Calculated properties

Calculations on ZrO2:Ga (Pca2₁, 12.5% cation-site substitution, 3.12% of O sites vacant for charge balance) (εxx = εyy = -2% referred to the polar phase's (001) plane, this phase's own lowest-energy orientation, one SQS realization, Zr28Ga4O62) with HSE06 on r²SCAN+rVV10 geometries (remark: not checked against measurements) yield an E_rel (reference: monoclinic film) of 12.1 meV per formula unit.